Computed values

formula & space group & functional & remark & formation energy [eV atom⁻¹] \\
\hline
SnGe3SSe3 & #107 & r2SCAN & - & -0.19 \\
Cs2KZrOF5 & #107 & r2SCAN & - & -3.41 \\
GeP4S7 & P-3m1 & LDA & - & -0.16 \\
MgRu2CoC & #123 & rev-vdW-DF2 & - & 0.02 \\
NbSCl2 & #5 & rev-vdW-DF2 & - & -1.23 \\
MgHg2Zn2S5 & #20 & SOGGA & - & -0.63 \\
Ni4AuIn & #12 & vdW-DF-C09 & - & 0.05 \\
Ca4Ag3Ge & R-3m & SevenNet-l3i5 (machine-learned potential) & - & -0.43 \\
Ni2AuCuIn8 & #89 & vdW-DF2 & - & 0.05 \\
Ir2AgRh3Ni2Al8 & Amm2 & r2SCAN+rVV10 & doubtful: it includes the strain energy of another functional's geometry & -0.83 \\
La4AsP2Se & P2/m & MACE-MPA-0 (machine-learned potential) & - & -1.75 \\
KZnBi & P4/nmm & r2SCAN+rVV10 & doubtful: it includes the strain energy of another functional's geometry & -0.34 \\
ZrNb3C2P2 & #156 & HSE06 & - & -1.05 \\
Cu2Sn2PBi3 & C2 & WC & doubtful: it includes the strain energy of another functional's geometry & 0.21 \\
V2W3O12 & #60 & PBEsol & - & -2.20 \\
Pd2Rh2Cu & #63 & SevenNet-0 (machine-learned potential) & - & 0.07 \\